Simulation summary

WC (space group P-6m2), WC-type crystal, [2-1-10] shear loading on (0001), cell otherwise free to relax by r²SCAN → lowest phonon frequency on a small supercell's q-grid at shear strain γ = 14% (zone-center acoustic modes omitted, negative for an unstable mode) 3.85 THz
gas-phase reaction Rh(Me-amd)(CO)2 + PH3 → Rh(PH2)(CO)2 + HMe-amd, HMe-amd: N,N'-dimethylacetamidine, Me-amd: N,N'-dimethylacetamidinate by PW6B95-D3(BJ)//ωB97X-D3(BJ) (remark: the same calculation in ωB97M-V missed its lab check on transition metals' reaction enthalpies) → ΔrH(298 K) 81.2 kJ mol⁻¹
clean InP(110) surface, recoil ejection of In from the surface, In atom 0.64 Å below the topmost atom, with 3 In-P bonds to the surface, 6.812 eV recoil along the outward surface normal, 1.47 nm² cell, 0 K, single trajectory by r2SCAN molecular dynamics → outward normal displacement of In at t = 139.29 fs 3.54 Å, outward normal displacement of In at t = 168.51 fs 4.07 Å, outward normal displacement of In at t = 197.73 fs 4.52 Å, outward normal displacement of In at t = 235.29 fs 5.03 Å
otherwise H-covered InN(000-1), reaction C2H5* + H* → C2H6(g) (recombinative desorption) at two neighbouring top atoms (N-C2H5 and N-H), H on three top atoms in four, 1.30 nm² cell by r2SCAN+rVV10 (remark: its electronic state is in doubt) → transition-state interatomic distance of the C–H bond made in the reaction 1.27 Å, TS bond length of the N–C bond that is cleaved 4.26 Å, TS bond length of the N–H bond that is cleaved 1.34 Å, lower bound on the imaginary mode frequency at the first-order saddle point 1234 cm^-1
GaP (space group F-43m), Si substituting for P at an undissociated screw dislocation, Burgers vector 1/2⟨110⟩, line along ⟨110⟩, core structure: glide set, reconstructed with a double period, one defect per 15.4 Å of line by r²SCAN (remark: this method missed its lab check in Si) → binding energy to the dislocation in charge state -1 (positive = attractive) 0.73 eV, binding energy to the dislocation in charge state 0 (positive = attractive) 0.84 eV
NH2NH coadsorbed with EtCp on Ir(111) (EtCp preadsorbed at 1.9 nm⁻²), in-plane cell area 1.61 nm² by r2SCAN+rVV10//rev-vdW-DF2 (remark: the same calculation in rev-vdW-DF2 missed its lab check on clean surfaces; the clean surface's cell may differ in width) → adsorption energy relative to that on the clean surface (positive = destabilized) 0.56 eV
gas-phase dissociative ionization e⁻ + Cu(nacnac)(C2H4) → Cu(C2H4) + nacnac⁺ (rearranged) + 2 e⁻, nacnac: N,N'-dimethyl-2,4-pentanediiminato by r2SCAN-D4//ωB97X-D3(BJ) (remark: not checked against measurements) → thermodynamic threshold energy at 0 K 9.49 eV
clean Ta(110), surface Ta atom (bonded to H and 10 Ta; level with the adsorbate-free surface's top heavy atom; one of 2 alike) beside the adsorbed product of the step NH3 → NH2* + H* (NH3 dissociates at a bond to H), adsorbate coverage of 0.81 per nm² by r2SCAN+rVV10 (remark: the product may have lower forms) → internuclear distance of the tantalum-hydrogen bond 2.01 Å, minimum Ta–Ta bond length 2.76 Å, maximum Ta–Ta bond length 3.32 Å
amorphous indium gallium zinc oxide with an atomic ratio of In:Ga:Zn = 1:4:1, O atom (bonded to 3 Ga; to 1 In and 2 Ga without the defect; 3.26 Å from the defect) at an O vacancy holding one H (charge -1; as H on metal; the missing O was bonded to 1 In, 1 Ga and 1 Zn; nearest metals Ga at 1.7 Å, In at 2.0 Å, Zn at 2.2 Å, Ga at 3.2 Å and Ga at 3.7 Å) by LAK on r2SCAN geometries (remark: such values missed their lab check; a learned potential made the glass; metals trap two of the electrons, and in HSE06 such forms are almost never as stable as charge +1) → ¹⁷O QCC (C_Q) 6.10 MHz
ZnO:As (P6_3mc, N_As = 5.9×10²⁰ cm⁻³, substitutional on 1.39% of the Zn sublattice), periodic charge-neutral dopants, lattice of the undoped crystal from r2SCAN, site point group m, no spin-orbit coupling by TASK on r2SCAN geometries (remark: not checked against measurements; another form is close in energy, and other methods may prefer it) → rms electron–impurity matrix element times supercell volume at momentum transfer 0.40 Å⁻¹, 0.54 eV from the band edge 140 eV Å³
InGaZnO4 (space group P2/m), Mg on Zn's site next to a vacancy of Zn, with its cations ordered, net spin 1 μB at charge +1 and 0 μB at charge 0 by HISS (remark: one charge is never the lowest (negative U)) → configuration-coordinate difference ΔQ between the q = +1 and q = 0 equilibrium geometries 3.22 amu^½ Å, maximum atomic displacement between charge states +1 and 0 0.26 Å
gas-phase ligand-exchange reaction Rh(CH3)F5 + Al(CH3)3 → Rh(CH3)2F4 + Al(CH3)2F by transition-state theory with Eckart tunneling on ωB97M-V//ωB97X-D3(BJ) (remark: not checked against measurements; in ωB97M-V at 300 °C it's limited by collisions, so only an upper bound; a species has a lower, rearranged form; needs a change of spin, so may be far slower; a far lower saddle may exist; overstated, as the saddle lies below the reactants; the pair may be trapped as a complex; a path in another spin may be far faster; a species is a high-lying quartet, not what would really form) → log10 of the high-pressure-limit rate constant (cm³ molecule⁻¹ s⁻¹) at 100 °C on the quartet surface -9.5, log10 of the high-pressure-limit rate constant (cm³ molecule⁻¹ s⁻¹) at 200 °C on the quartet surface -9.5, log10 of the high-pressure-limit rate constant (cm³ molecule⁻¹ s⁻¹) at 300 °C on the quartet surface -9.4, log10 of the high-pressure-limit rate constant (cm³ molecule⁻¹ s⁻¹) at 400 °C on the quartet surface -9.4
gaseous Ti(MeCp)H3, name: trihydrido(methylcyclopentadienyl)titanium by G0W0@ωB97X-D3(BJ)//ωB97X-D3(BJ) (remark: not checked against measurements) → binding energy of occupied level 1 counted down from the HOMO, degenerate levels counted once 9.5 eV, binding energy of occupied level 2 counted down from the HOMO, degenerate levels counted once 10.1 eV, binding energy of occupied level 3 counted down from the HOMO, degenerate levels counted once 10.4 eV, binding energy of occupied level 4 counted down from the HOMO, degenerate levels counted once 13.0 eV, binding energy of occupied level 5 counted down from the HOMO, degenerate levels counted once 13.4 eV, binding energy of occupied level 6 counted down from the HOMO, degenerate levels counted once 13.7 eV
amorphous indium-gallium oxide (1:2 In:Ga), In atom (with a share of the trapped electrons; neighbours O at 2.13, 2.18, 2.23, 2.25 and 2.55 Å; nearest metal In at 2.86 Å; 4.11 Å from the defect) at an O vacancy holding one H (charge -1; as H on metal; the missing O was bonded to 3 Ga; nearest metals Ga at 1.9 Å, Ga at 2.1 Å, Ga at 2.4 Å, Ga at 2.7 Å and Ga at 3.4 Å) by r²SCAN (remark: not checked against measurements; a learned potential made the glass; it may ionize in a larger cell; metals trap two of the electrons, and in HSE06 such forms are almost never as stable as charge +1; without the cell's charged background, about 0.2 eV higher per unit of positive charge; with the core hole its sign may differ) → In 1s binding energy shift without final-state effects, relative to the In average in the defect-free film -0.01 eV, In 1s BE shift (initial state only, same atom, defective minus pristine) -0.21 eV
outward diffusion of N at the Nb(110) surface, 1.6 N atoms/nm², from its most stable site up to 2.15 Å deep to that on the surface by rev-vdW-DF2 (remark: this method missed its lab check) → overall activation barrier Ea (not ZPE-corrected) 0.86 eV, ZPE correction to the activation energy -0.03 eV, kinetic prefactor (300 °C) 8.8e+12 s⁻¹
GaN, pair made of S replacing N and a vacant N site, most favourable atomic arrangement for each defect charge by r²SCAN (remark: the pair may not be bound; not checked against measurements) → relaxation volume (charge state +2, electron reservoir at the VBM) 12.8 Å^3, relaxation volume for q = +2, EF at the CBM 24.3 Å^3, formation energy shift per percent of tensile biaxial (001) strain, q = +2, at EF = EV -266 meV/%, strain derivative of the defect formation energy for uniaxial stress along [100] (tensile strain positive), charge state +2, EF at the VBM, minimum over defect orientations -114 meV/%, formation energy change per unit tensile strain under [100] uniaxial stress, highest value over orientations, q = +2, EF at the valence band maximum -69 meV/%
Ge(111), with one Cl on each top Ge atom, after adsorbing 14.4 O per nm², removal of one surface atom as GeO(g), 1.25 nm² cell by rev-vdW-DF2//r2SCAN+rVV10 (remark: not checked against measurements; a rebuilt layer, which a real surface needn't reach; an upper bound) → energy cost of removal at the easiest site found, with any ligands abstracted from the surface 3.89 eV
amorphous-phase Ga2O3, reaction Ga-O + H2S → Ga-SH + H-O of one molecule with one Ga-O bond, site-averaged over 2 representative bonds by r2SCAN on r2SCAN+rVV10 geometries (remark: barely checked against measurements; a learned potential made the glass; probably about 0.2 eV too low, to judge by coupled cluster on molecules; the search is unsure in glasses with a metal; many such bonds gave no path; the molecule may have easier ways to react; at some sites the attacked bond doesn't fully break) → transition-state energy relative to the gas-phase molecule and pristine glass 2.76 eV
an antiparallel bilayer of SnS2 on ZrS2 sliding from AbC AcB to AbC BaC stacking, sites lettered from the bottom, anions in capitals, strained to a common lattice by optB86b-vdW (remark: not checked against measurements) → peak interlayer shear stress (AbC AcB start) 393 MPa
amorphous gallium-zinc oxide (5:1 Ga:Zn), O atom (neighbours Ga at 1.87 Å (which has 3 O), Ga at 1.90 Å (5 O), Zn at 1.94 Å (3 O); 2.88 Å from the defect) at an O vacancy with one H 2.9 Å away (charge 0; as H on metal; the missing O was bonded to 3 Ga; the metals nearest to the vacant site are Ga at 1.7 Å, Ga at 1.8 Å, Ga at 2.2 Å, Ga at 3.4 Å and Ga at 3.4 Å) by r²SCAN (remark: not checked against measurements; a learned potential made the glass; this form is never the stable one in HSE06) → one-third of the trace of the ¹⁷O hyperfine tensor -71.0 MHz, principal ¹⁷O hyperfine coupling constant of smallest magnitude -56.0 MHz, oxygen-17 principal hyperfine parameter A of intermediate magnitude -56.0 MHz, principal value of A(¹⁷O) with the largest magnitude -101 MHz
ordered Hf0.5Zr0.5O2 (space group Pc), pair made of W replacing Hf and interstitial O, polar orthorhombic phase, Hf and Zr in alternate (001) planes, charge -2, spin 1, about C1 symmetry, nucleus: O with 1 W at 2.01 Å, 1 Zr at 2.11 Å and 1 Hf at 2.15 Å, 2.01 Å from the atom with the most spin by DD-PBE0 on HSE06 geometries → Fermi contact hyperfine coupling a_iso of ¹⁷O 1.91 MHz, ¹⁷O anisotropic hfi parameter (A∥ − a)/2 -2.19 MHz, electric quadrupole interaction constant eQV_zz/h of O-17 3.05 MHz, Voronoi spin population of the atom 0.069 electrons
wurtzite ZnO (space group P63mc), N on O's site next to S on O's site, charge 0, spin 1/2, about Cs symmetry, nucleus: S with 4 Zn at 2.25 to 2.29 Å, part of the defect, 3.15 Å from the atom with the most spin by HSE (remark: the isotropic part lacks core polarization) → isotropic ³³S hyperfine constant 20.4 MHz, b(³³S) [A∥ = a + 2b] 12.2 MHz
decomposition of SiH2Cl2* to SiH2Cl* + Cl* over silicon-terminated Mo3Si(110) with preadsorbed molybdenum (17.7 atoms/nm²), in-plane cell area 1.35 nm² by optB88-vdW//rev-vdW-DF2 (remark: the same calculation in rev-vdW-DF2 missed its lab check on clean surfaces' barriers; an adsorbed state may be short-lived; it may split as it lands; a reactant or product has no intact minimum; further bonds break past the saddle) → intrinsic activation energy of the surface step, from the adsorbed reactant 0.04 eV
clean GaAs(111)B-2×2, reaction H2O(g) → OH* + H* (dissociative adsorption) at two atoms of one trimer (bare As and bare As), 1.66 nm² cell by HSE06-D3(BJ)//r2SCAN+rVV10 (remark: r2SCAN+rVV10 missed its lab check on barriers; other bonds change too) → energy barrier of the reverse step 0.51 eV
amorphous indium-gallium oxide (1:1 In:Ga), O atom (of a hydroxyl; neighbours In at 2.12 Å (which has 6 O), In at 2.12 Å (5 O), In at 2.64 Å (6 O); H at 0.972 Å; 0.97 Å from the defect) at two interstitial H from a split H2 (charge 0; as one H on metal and a hydroxyl; the metals nearest to either H are In at 1.8 Å, Ga at 2.3 Å, In at 2.7 Å, In at 2.7 Å and In at 2.8 Å) by r2SCAN ΔSCF (remark: a learned potential made the glass) → O 1s binding energy relative to the average for oxygen in the defect-free film 1.27 eV
a single B adatom on Hf(0001) by GGA-PBEsol → shortest distance to an Hf atom at the most stable adsorption site 2.22 Å, adatom height at the lowest-energy site, relative to the outermost atom of the clean surface 1.02 Å, adatom local spin magnetic moment, magnitude, by Hirshfeld analysis at the energetically most favourable site 0.00 μ_B, relative energy of the hcp site with respect to the fcc site -0.408 eV
the gas-phase protolysis HfI4 + HBr → HfBrI3 + HI by ωB97M-V//ωB97X-D3(BJ) (remark: this method missed its lab check on activation energies) → enthalpy of activation at 298 K (singlet pathway, from separated reactants) 28.5 kJ mol⁻¹
MgF2 (bulk) (space group P42/mnm), etch reaction MgF2(s) + NH3(g) → MgF(NH2)(g) + HF(g) by ωB97M-V//r2SCAN+rVV10 (remark: only r2SCAN+rVV10 has a lab check's verdict) → overall reaction energy, normalized per atom removed 5.45 eV
alpha-Al2O3 (space group R-3c), N on O's site, net spin 0 μB at charge +3 and 1 μB at charge +2 by DD-r2SCAN (remark: it has rearranged away from the named sites; a lower electronic state was found; such values missed their lab check) → energy released on relaxing charge state +3 from the equilibrium geometry of charge state +2 to its own 2.86 eV, Huang-Rhys parameter for charge state +3, from the relaxed geometry of charge state +2 32, effective phonon energy at charge +3, +3/+2 configuration coordinate 88 meV, energy released on relaxing charge state +2 from the equilibrium geometry of charge state +3 to its own 5.63 eV, Huang-Rhys parameter for charge state +2, from the relaxed geometry of charge state +3 100, effective phonon energy at charge +2, +3/+2 configuration coordinate 53 meV
initially bare ZrN(100) after replacing 2.4 N per nm² with O, surface area of 0.84 nm² per cell by r2SCAN+rVV10 → q_O from Bader charge analysis, averaged over added O with 5 Zr in the first coordination shell -1.52 e, average O–Zr distance for added O with 5 bonded Zr neighbours 2.374 Å
t-ZrO2, Co replacing Zr by r²SCAN (remark: this charge state isn't settled) → nearest-neighbor Co-O distance (charge state +3) 1.74 Å, Co displacement from the ideal lattice site, charge state +3 0.66 Å, nearest-neighbor Co-O distance (charge state -4) 1.91 Å, Co displacement from the ideal lattice site, charge state -4 1.28 Å, nearest-neighbor Co-O distance (charge state -5) 1.85 Å, Co displacement from the ideal lattice site, charge state -5 1.49 Å
amorphous Al2O3/amorphous InGaZn4O7 heterostructure, added N atom (bonded to 4 Al at 1.78 to 2.14 Å; 5.3 Å into the amorphous Al2O3 from the interface) at an O vacancy with added N (charge -1; 5.3 Å into the amorphous Al2O3 from the interface) in a stack by PBEsol ΔSCF on HSE06 geometries (remark: atoms' shifts narrowly missed their lab check; one small model of the interface) → core-level N 1s binding energy (on a scale that puts the mean O 1s line of the amorphous Al2O3 at 531 eV, calibrated to one measured line of each element) 395.68 eV